DFT results

Within r2SCAN meta-GGA, the (101̄1) surface of rhombohedral Co1 Cu2 Pt2 (R3̄m, rhombohedral) (6.9 Å thick film) is found to have a work function of 5.01 eV.
Within r2SCAN meta-GGA, a (110) film of V2Mo (about 11 Å thick, with Si for the outermost V) is found to have a work function of 4.18 eV.
The (101) surface of tetragonal Ga4 Sc1 Ta2 (I4/mmm, tetragonal) (8.4 Å thick film) was studied in r2SCAN meta-GGA, where its work function equals 4.65 eV.
Within DFT (PBEsol), the (100) surface of SrRh2Al2 (P4/nmm) (6.5 Å film) is found to have a work function of 3.80 eV.
The (101̄0) surface of trigonal Hf2 In1 Ni4 Zn1 (P3̄m1, trigonal) (3.6 Å thick film) was studied in HSE06 hybrid DFT, where its work function equals 3.72 eV.
A (11-20) film of LaCrAs2 (about 8 Å thick (on the ordered crystal's own axes), with Y for the outermost La) was studied in HSE06 hybrid DFT, where its work function equals 3.78 eV.
The (10-10) surface of Ni2Cu3Al3 (P-62m) (16.8 Å film) was studied in MS-B86bl, where its work function equals 4.49 eV.
Within HSE12, the (100) surface of tetragonal Rh2 Y1 Zn2 (P4/mbm, tetragonal) (14.4 Å thick film) is found to have a work function of 4.24 eV.